DFT results

SiGe3N4 (space group Pm) / PBEsol / static dielectric constant ε_0 10
BaCaRh2Ge2 (space group P4mm) / r2SCAN / volume per atom 25 Å^3/atom